Within transition-state theory on r²SCAN+rVV10, the reaction Si-C + H2O → Si-OH + H-C of one molecule with one Si-C bond in hydrogenated amorphous silicon carbonitride (SiCN:H) with 39% H (modelled as Si36N22C28H54) (at one 1.91 Å bond picked for a low transition state, with the attacked Si bonded to 1 N and 3 C, and the leaving C to 4 Si at angles of 99°, 102° and 108° to the bond) (remark: not checked against measurements; the glass is a bond-switching model; other bonds change too; the highest of 3 saddles; rough, as the saddle's unstable mode wasn't resolved; no tunnelling or back reaction) is found to have a decadic logarithm of the kinetic prefactor in s⁻¹ with the zero-point vibrational term at 25 °C of 11.6, a log₁₀ k (k in s⁻¹, from the reactant complex, 400 °C) of 3.4, a lg r at 400 °C (reaction frequency r per bond in s⁻¹, gas uptake equilibrated at 1 bar) of -2.3, a decadic logarithm of the kinetic prefactor in s⁻¹ with the zero-point vibrational term at 400 °C of 11.4, a log₁₀ k (k in s⁻¹, from the reactant complex, 900 °C) of 6.7 and a lg r at 900 °C (reaction frequency r per bond in s⁻¹, gas uptake equilibrated at 1 bar) of 0.7. The reaction P=O + HF → P(F)-OH of one molecule with one P=O bond in phosphosilicate glass with one P to eight Si (modelled as Si32P4O74) (at one 1.46 Å bond picked for a low transition state, with the attacked P bonded to 4 O, and the double bond's O to 1 P) was studied in transition-state theory on r²SCAN+rVV10 (remark: not checked against measurements; the glass is a bond-switching model; other bonds change too; the highest of 2 saddles; rough, as the saddle's unstable mode wasn't resolved; no tunnelling or back reaction), where its decadic logarithm of the kinetic prefactor in s⁻¹ with the zero-point vibrational term at 25 °C equals 11.9, its log₁₀ k (k in s⁻¹, from the reactant complex, 400 °C) equals 7.2, its lg r at 400 °C (reaction frequency r per bond in s⁻¹, gas uptake equilibrated at 1 bar) equals 4.3, its decadic logarithm of the kinetic prefactor in s⁻¹ with the zero-point vibrational term at 400 °C equals 12.1, its log₁₀ k (k in s⁻¹, from the reactant complex, 900 °C) equals 9.4 and its lg r at 900 °C (reaction frequency r per bond in s⁻¹, gas uptake equilibrated at 1 bar) equals 4.6.